Calculated properties

Calculations on a single S-for-Si substitution 0.4 Å under the terminating Sc plane of ScSi(010) (b > a > c, S off-site after relaxation) with rev-vdW-DF2 yield a Δz of S from the topmost clean-surface atoms (positive outward) of 1.10 Å, a S off-centering distance of 1.50 Å, a S–Sc NN distance of 2.69 Å, a Bader charge of the sulfur atom of -1.36 e and a maximum host-atom displacement of 0.24 Å.